DFT results

| crystal | symmetry | system | method | remark | result |
|---|---|---|---|---|---|
| ScTaRuIr | F-43m | Mo atom occupying a Ta lattice site, 1 in 8 | r²SCAN+SOC | - | near-Fermi-level density of states (DOS, window half-width ≈ 0.4 eV) 0.793 states/eV per atom |
| chalcopyrite ZnSiAs2 | I-42d | Nb substituting for Zn, 10% Nb | HSE06 | - | calculated E_gap (HOMO-LUMO) 0.607 eV; total spin magnetic moment of the cell 1 Bohr magnetons; maximum site-projected spin moment 0.639 Bohr magnetons |
| SnHgS2 | P-3m1 | - | PET-OMAD-S (machine-learned potential) | - | bulk modulus B0 26 GPa |
| Mg2Sc3Ni2 | - | (110) film, about 11 Å thick (on the ordered crystal's own axes), with In for the outermost Mg | LDA | - | near-Fermi-level density of states (DOS, window half-width ≈ 0.2 eV) 1.012 states/eV per atom; maximum site-projected spin moment 0.000 Bohr magnetons |
| WMo2CrN4 | P-6m2 | neutral Mo vacancy, 32-atom cell, from the pure elements | r²SCAN+SOC | - | ΔEf 0.16 eV |
| AgAl7 | Fm-3m | Cd atom occupying an Ag lattice site, 1 in 4 | rVV10 | - | substitution energy E_sub 0.47 eV |
| MgPt2Si2 | C2/m | (010) face, 10.3 Å film | r²SCAN+SOC | - | near-Fermi-level density of states (DOS, window half-width ≈ 0.2 eV) 0.379 states/eV per atom |
| KLiMgO2 | C2/m | neutral O vacancy (5-fold site), 30-atom cell | r2SCAN | - | mean radial displacement of the defect's first coordination shell (positive outward) 0.055 Å; maximum atomic displacement in the host lattice 0.119 Å |
| HfRh2Ag | P4/mmm | neutral Ag vacancy, 32-atom cell, from the pure elements | PBEsol | - | ΔEf 2.07 eV |
| TaIr4Al5 | P4/mmm | - | LDA | - | near-Fermi-level density of states (DOS, window half-width ≈ 0.2 eV) 0.253 states/eV per atom |
| CsTl2NbTe4 | I-42m | (100) surface, 20.5 Å film | optB88-vdW | doubtful: it includes the strain energy of another functional's geometry | surface formation energy 0.28 J m-2 |
| Mn6InGa3Al2 | Cm | - | MACE-MPA-0 (machine-learned potential) | doubtful: it relaxed to a cell whose proportions differ from the given one's by over 8% | bulk modulus B0 122 GPa |
| Au2Al | Pnma | (001) face, 4.4 Å film | LDA | doubtful | near-Fermi-level density of states (DOS, window half-width ≈ 0.2 eV) 0.488 states/eV per atom |
| Rb2PdCl3I | Amm2 | (110) surface, 10.3 Å film | HSE06 | - | ionisation energy 6.01 eV |
| CoPtSe4 | P2/m | - | optPBE-vdW | - | formation energy -0.33 eV atom⁻¹ |
| Pd6Au5Al | Immm | - | PBEsol | - | Debye temperature from elastic wave velocities 220.1 K |
| CrCo2Ga | Fm-3m | Ge atom occupying a Ga lattice site, 1 in 8 | LDA | doubtful: it includes the strain energy of another functional's geometry | substitution energy E_sub -0.04 eV |
| Mg3WO6 | R-3 | - | WC | doubtful: it includes the strain energy of another functional's geometry | formation energy -2.58 eV atom⁻¹ |
| HfZrTa2Se8 | Cm | Sb atom occupying a Se lattice site (site 6 of 8), 1 in 16 | r²SCAN+rVV10 | - | substitution energy E_sub 1.88 eV |
| Zr2ZnAl | Amm2 | (010) surface, 8.4 Å film | HSE06 | - | near-Fermi-level density of states (DOS, window half-width ≈ 0.2 eV) 0.771 states/eV per atom |
| Ag2SnTiS4 | Pmn2_1 | - | HISS | - | calculated bandgap energy 2.09 eV |
| Sc4Ga2O | I4/mmm | (100) face, 8.4 Å film | r²SCAN+D3(BJ)-ATM | - | surface formation energy 1.61 J m-2 |
| HfNiP | Pnma | - | r2SCAN | - | near-Fermi-level density of states (DOS, window half-width ≈ 0.4 eV) 0.467 states/eV per atom |
| La2AgAu3Sn4 | P-4m2 | neutral Au vacancy (5-fold site), 30-atom cell | r2SCAN | - | mean radial displacement of the defect's first coordination shell (positive outward) -0.239 Å; maximum atomic displacement in the host lattice 0.486 Å |